DFT results

HfZrO4 in Pc, interstitial Ag, an ordered alloy, in the lowest form on its migration path by r2SCAN meta-GGA (remark: a rival form or path lies close; the supercell may bias an open shell's anisotropy; not checked against measurements) → minimum eigenvalue of the elastic dipole tensor P(q = +2), electron chemical potential at the VBM (positive for a defect that expands the host) 19.3 eV, elastic dipole tensor, middle principal component, q = +2, EF at VBM, positive if the defect expands the lattice 22.2 eV, P1 in the +2 charge state for EF = Ev (elastic dipole principal values ordered P1 ≥ P2 ≥ P3, positive for dilatation of the crystal) 31.5 eV
m-HfO₂, Feᵢ, in the lowest-energy configuration along its migration path by HSE06 hybrid DFT (remark: a rival form or path lies close; the supercell may bias an open shell's anisotropy; not checked against measurements) → minimum eigenvalue of the elastic dipole tensor P(q = +3), electron chemical potential at the VBM (positive for a defect that expands the host) 3.1 eV, elastic dipole tensor, middle principal component, q = +3, EF at VBM, positive if the defect expands the lattice 11.6 eV, P1 in the +3 charge state for EF = Ev (elastic dipole principal values ordered P1 ≥ P2 ≥ P3, positive for dilatation of the crystal) 18.4 eV
wurtzite AlN in P63mc, interstitial N next to interstitial N, in its lowest form at each charge by HSE06 hybrid DFT (remark: not checked against measurements) → minimum eigenvalue of the elastic dipole tensor P(q = +1), electron chemical potential at the VBM (positive for a defect that expands the host) 15.7 eV, elastic dipole tensor, middle principal component, q = +1, EF at VBM, positive if the defect expands the lattice 18.5 eV, P1 in the +1 charge state for EF = Ev (elastic dipole principal values ordered P1 ≥ P2 ≥ P3, positive for dilatation of the crystal) 39.8 eV
α-Ti in P63/mmc, W on Ti's site by RPBE (remark: the same calculation in PBEsol missed its lab check) → algebraically smallest eigenvalue of Pij, the elastic dipole tensor (positive if the crystal expands) -3.7 eV, intermediate principal elastic dipole component (sign convention: positive = expansive) -1.0 eV, elastic dipole tensor, max. principal value (> 0 for expansion) -0.1 eV
β-N₄Si₃, nearest-neighbor v(N)–B(Si) pair, most stable geometry for each charge state by HSE06 hybrid DFT (remark: not checked against measurements) → minimum eigenvalue of the elastic dipole tensor P(q = +2), electron chemical potential at the VBM (positive for a defect that expands the host) -15.1 eV, elastic dipole tensor, middle principal component, q = +2, EF at VBM, positive if the defect expands the lattice 3.0 eV, P1 in the +2 charge state for EF = Ev (elastic dipole principal values ordered P1 ≥ P2 ≥ P3, positive for dilatation of the crystal) 10.2 eV
zinc-blende GeSi, Sbᵢ, atomically ordered alloy, minimum-energy site along the migration pathway by DFT (PBEsol) (remark: a rival form or path lies close; not checked against measurements) → minimum eigenvalue of the elastic dipole tensor P(q = -1), electron chemical potential at the VBM (positive for a defect that expands the host) 4.6 eV, elastic dipole tensor, middle principal component, q = -1, EF at VBM, positive if the defect expands the lattice 5.2 eV, P1 in the -1 charge state for EF = Ev (elastic dipole principal values ordered P1 ≥ P2 ≥ P3, positive for dilatation of the crystal) 26.5 eV
c-Si, nearest-neighbor In(Si)–C(Si) pair, most stable geometry for each charge state by DD-r2SCAN → minimum eigenvalue of the elastic dipole tensor P(q = -1), electron chemical potential at the VBM (positive for a defect that expands the host) -8.6 eV, elastic dipole tensor, middle principal component, q = -1, EF at VBM, positive if the defect expands the lattice -8.6 eV, P1 in the -1 charge state for EF = Ev (elastic dipole principal values ordered P1 ≥ P2 ≥ P3, positive for dilatation of the crystal) -6.2 eV
β-Ga2O3 in C2/m, As on O's site, in its lowest form at each charge by HSE06 hybrid DFT (remark: not checked against measurements) → minimum eigenvalue of the elastic dipole tensor P(q = +1), electron chemical potential at the VBM (positive for a defect that expands the host) 9.8 eV, elastic dipole tensor, middle principal component, q = +1, EF at VBM, positive if the defect expands the lattice 23.2 eV, P1 in the +1 charge state for EF = Ev (elastic dipole principal values ordered P1 ≥ P2 ≥ P3, positive for dilatation of the crystal) 26.0 eV
bixbyite In2O3 in Ia-3, Mg on In's site next to a vacancy of O, in its lowest form at each charge by HSE06 hybrid DFT (remark: the supercell may bias an open shell's anisotropy; not checked against measurements) → minimum eigenvalue of the elastic dipole tensor P(q = +2), electron chemical potential at the VBM (positive for a defect that expands the host) -5.6 eV, elastic dipole tensor, middle principal component, q = +2, EF at VBM, positive if the defect expands the lattice -0.2 eV, P1 in the +2 charge state for EF = Ev (elastic dipole principal values ordered P1 ≥ P2 ≥ P3, positive for dilatation of the crystal) 2.6 eV
bixbyite O₃Y₂, nearest-neighbor Hᵢ–Hᵢ pair, most stable geometry for each charge state by DD-r2SCAN (remark: not checked against measurements) → lowest principal value of the force dipole tensor at defect charge q = 0 (positive when it dilates the crystal) 3.1 eV, intermediate principal elastic dipole component, charge 0 (sign convention: positive = expansive) 4.3 eV, P1 in the 0 charge state (elastic dipole principal values ordered P1 ≥ P2 ≥ P3, positive for dilatation of the crystal) 7.6 eV
wurtzite GaN, nearest-neighbor O(N)–B(Ga) pair, most stable geometry for each charge state by r2SCAN meta-GGA (remark: not checked against measurements) → minimum eigenvalue of the elastic dipole tensor P(q = +1), electron chemical potential at the VBM (positive for a defect that expands the host) -17.1 eV, elastic dipole tensor, middle principal component, q = +1, EF at VBM, positive if the defect expands the lattice -12.8 eV, P1 in the +1 charge state for EF = Ev (elastic dipole principal values ordered P1 ≥ P2 ≥ P3, positive for dilatation of the crystal) -0.3 eV
α-quartz SiO2 in P3221, interstitial S, in the lowest form on its migration path by r2SCAN meta-GGA (remark: a rival form or path lies close; not checked against measurements) → minimum eigenvalue of the elastic dipole tensor P(q = -2), electron chemical potential at the VBM (positive for a defect that expands the host) 4.3 eV, elastic dipole tensor, middle principal component, q = -2, EF at VBM, positive if the defect expands the lattice 7.9 eV, P1 in the -2 charge state for EF = Ev (elastic dipole principal values ordered P1 ≥ P2 ≥ P3, positive for dilatation of the crystal) 12.1 eV
4H-CSi, O(C), most stable geometry for each charge state by HSE06 hybrid DFT (remark: not checked against measurements) → minimum eigenvalue of the elastic dipole tensor P(q = +1), electron chemical potential at the VBM (positive for a defect that expands the host) -5.7 eV, elastic dipole tensor, middle principal component, q = +1, EF at VBM, positive if the defect expands the lattice -0.5 eV, P1 in the +1 charge state for EF = Ev (elastic dipole principal values ordered P1 ≥ P2 ≥ P3, positive for dilatation of the crystal) 11.6 eV
B31 NiSi, nearest-neighbor v(Si)–B(Si) pair, in the lowest-energy configuration along its migration path by RPBE (remark: a rival form or path lies close; not checked against measurements) → algebraically smallest eigenvalue of Pij, the elastic dipole tensor (positive if the crystal expands) -17.0 eV, intermediate principal elastic dipole component (sign convention: positive = expansive) -11.7 eV, elastic dipole tensor, max. principal value (> 0 for expansion) -5.5 eV
C in Fd3̄m, #227, Cd(C), most stable geometry for each charge state by r2SCAN meta-GGA → lowest principal value of the force dipole tensor at defect charge q = 0 (positive when it dilates the crystal) 38.8 eV, intermediate principal elastic dipole component, charge 0 (sign convention: positive = expansive) 39.0 eV, P1 in the 0 charge state (elastic dipole principal values ordered P1 ≥ P2 ≥ P3, positive for dilatation of the crystal) 52.0 eV
alpha-Al₂O₃, Ir(Al), most stable geometry for each charge state by DD-r2SCAN (remark: the supercell may bias an open shell's anisotropy; not checked against measurements) → minimum eigenvalue of the elastic dipole tensor P(q = +2), electron chemical potential at the VBM (positive for a defect that expands the host) 5.8 eV, elastic dipole tensor, middle principal component, q = +2, EF at VBM, positive if the defect expands the lattice 9.5 eV, P1 in the +2 charge state for EF = Ev (elastic dipole principal values ordered P1 ≥ P2 ≥ P3, positive for dilatation of the crystal) 24.0 eV
CuAu-type As₂GaIn, nearest-neighbor Hᵢ–Si(In) pair, ordered alloy, lowest-energy configuration for each charge state by r2SCAN meta-GGA (remark: not checked against measurements) → lowest principal value of the force dipole tensor at defect charge q = 0 (positive when it dilates the crystal) -5.0 eV, intermediate principal elastic dipole component, charge 0 (sign convention: positive = expansive) -5.0 eV, P1 in the 0 charge state (elastic dipole principal values ordered P1 ≥ P2 ≥ P3, positive for dilatation of the crystal) -4.2 eV
monoclinic O₂Zr, Hᵢ, in the lowest-energy configuration along its migration path by HSE06 hybrid DFT (remark: not checked against measurements) → minimum eigenvalue of the elastic dipole tensor P(q = -1), electron chemical potential at the VBM (positive for a defect that expands the host) -2.4 eV, elastic dipole tensor, middle principal component, q = -1, EF at VBM, positive if the defect expands the lattice 2.6 eV, P1 in the -1 charge state for EF = Ev (elastic dipole principal values ordered P1 ≥ P2 ≥ P3, positive for dilatation of the crystal) 8.3 eV
ZB AsGa, Wᵢ, most stable geometry for each charge state by HSE06 hybrid DFT → minimum eigenvalue of the elastic dipole tensor P(q = +1), electron chemical potential at the VBM (positive for a defect that expands the host) 2.9 eV, elastic dipole tensor, middle principal component, q = +1, EF at VBM, positive if the defect expands the lattice 2.9 eV, P1 in the +1 charge state for EF = Ev (elastic dipole principal values ordered P1 ≥ P2 ≥ P3, positive for dilatation of the crystal) 5.6 eV
A-type La₂O₃, Ge(La), most stable geometry for each charge state by HSE06 hybrid DFT (remark: not checked against measurements) → minimum eigenvalue of the elastic dipole tensor P(q = -1), electron chemical potential at the VBM (positive for a defect that expands the host) 2.4 eV, elastic dipole tensor, middle principal component, q = -1, EF at VBM, positive if the defect expands the lattice 3.4 eV, P1 in the -1 charge state for EF = Ev (elastic dipole principal values ordered P1 ≥ P2 ≥ P3, positive for dilatation of the crystal) 6.4 eV
rock-salt MgO, P(O), most stable geometry for each charge state by r2SCAN meta-GGA (remark: the supercell may bias an open shell's anisotropy; not checked against measurements) → minimum eigenvalue of the elastic dipole tensor P(q = +1), electron chemical potential at the VBM (positive for a defect that expands the host) 16.8 eV, elastic dipole tensor, middle principal component, q = +1, EF at VBM, positive if the defect expands the lattice 16.8 eV, P1 in the +1 charge state for EF = Ev (elastic dipole principal values ordered P1 ≥ P2 ≥ P3, positive for dilatation of the crystal) 26.4 eV
wurtzite OZn, nearest-neighbor v(Zn)–Mg(Zn) pair, in the lowest-energy configuration along its migration path by r2SCAN meta-GGA (remark: a rival form or path lies close; not checked against measurements) → minimum eigenvalue of the elastic dipole tensor P(q = -2), electron chemical potential at the VBM (positive for a defect that expands the host) -0.8 eV, elastic dipole tensor, middle principal component, q = -2, EF at VBM, positive if the defect expands the lattice 0.5 eV, P1 in the -2 charge state for EF = Ev (elastic dipole principal values ordered P1 ≥ P2 ≥ P3, positive for dilatation of the crystal) 0.5 eV
θ-NTa in P6̄m2, #187, nearest-neighbor v(Ta)–Mn(Ta) pair, in the lowest-energy configuration along its migration path by RPBE (remark: not checked against measurements) → algebraically smallest eigenvalue of Pij, the elastic dipole tensor (positive if the crystal expands) -27.2 eV, intermediate principal elastic dipole component (sign convention: positive = expansive) -4.3 eV, elastic dipole tensor, max. principal value (> 0 for expansion) -2.5 eV
hcp Co in P6₃/mmc, #194, Fᵢ, in the lowest-energy configuration along its migration path by DFT (PBEsol) (remark: a rival form or path lies close; the same calculation in RPBE missed its lab check) → algebraically smallest eigenvalue of Pij, the elastic dipole tensor (positive if the crystal expands) 20.3 eV, intermediate principal elastic dipole component (sign convention: positive = expansive) 20.3 eV, elastic dipole tensor, max. principal value (> 0 for expansion) 25.4 eV
bromellite (BeO), Li(Be), most stable geometry for each charge state by DD-r2SCAN (remark: not checked against measurements) → lowest principal value of the force dipole tensor at defect charge q = 0 (positive when it dilates the crystal) 4.3 eV, intermediate principal elastic dipole component, charge 0 (sign convention: positive = expansive) 10.7 eV, P1 in the 0 charge state (elastic dipole principal values ordered P1 ≥ P2 ≥ P3, positive for dilatation of the crystal) 10.7 eV
L12 Al3Sc in Pm-3m, Ir on Al's site by DFT (PBEsol) (remark: not checked against measurements) → algebraically smallest eigenvalue of Pij, the elastic dipole tensor (positive if the crystal expands) -4.0 eV, intermediate principal elastic dipole component (sign convention: positive = expansive) -1.3 eV, elastic dipole tensor, max. principal value (> 0 for expansion) -1.3 eV
Au in Fm-3m, Al on Au's site next to a vacancy of Au, in the lowest form on its migration path by RPBE (remark: a rival form or path lies close; the same calculation in PBEsol missed its lab check) → algebraically smallest eigenvalue of Pij, the elastic dipole tensor (positive if the crystal expands) -8.4 eV, intermediate principal elastic dipole component (sign convention: positive = expansive) -7.9 eV, elastic dipole tensor, max. principal value (> 0 for expansion) -7.9 eV
HfSiO4 in I41/amd, vacancy of O next to a vacancy of Si, in its lowest form at each charge by HSE06 hybrid DFT (remark: not checked against measurements) → minimum eigenvalue of the elastic dipole tensor P(q = -2), electron chemical potential at the VBM (positive for a defect that expands the host) 4.7 eV, elastic dipole tensor, middle principal component, q = -2, EF at VBM, positive if the defect expands the lattice 7.2 eV, P1 in the -2 charge state for EF = Ev (elastic dipole principal values ordered P1 ≥ P2 ≥ P3, positive for dilatation of the crystal) 16.6 eV
zinc-blende GaP, Cl(P), most stable geometry for each charge state by r2SCAN meta-GGA (remark: not checked against measurements) → lowest principal value of the force dipole tensor at defect charge q = 0 (positive when it dilates the crystal) -7.7 eV, intermediate principal elastic dipole component, charge 0 (sign convention: positive = expansive) 5.5 eV, P1 in the 0 charge state (elastic dipole principal values ordered P1 ≥ P2 ≥ P3, positive for dilatation of the crystal) 10.7 eV
diamond-cubic Ge, Co(Ge), most stable geometry for each charge state by HSEsol → lowest principal value of the force dipole tensor at defect charge q = 0 (positive when it dilates the crystal) -4.3 eV, intermediate principal elastic dipole component, charge 0 (sign convention: positive = expansive) -4.3 eV, P1 in the 0 charge state (elastic dipole principal values ordered P1 ≥ P2 ≥ P3, positive for dilatation of the crystal) 2.6 eV
α-MoSi₂, Ga(Si) by RPBE (remark: not checked against measurements) → algebraically smallest eigenvalue of Pij, the elastic dipole tensor (positive if the crystal expands) 1.4 eV, intermediate principal elastic dipole component (sign convention: positive = expansive) 1.4 eV, elastic dipole tensor, max. principal value (> 0 for expansion) 7.8 eV